Simulation summary

When Ti5VC3N3 (Pm) is calculated with mBEEF, the density of states within about 0.4 eV of the Fermi level is 0.375 states/eV per atom.
When BaCa2Au2 (Cmc2_1) is calculated with vdW-DF3-opt2, the density of states within about 0.4 eV of the Fermi level is 0.712 states/eV per atom.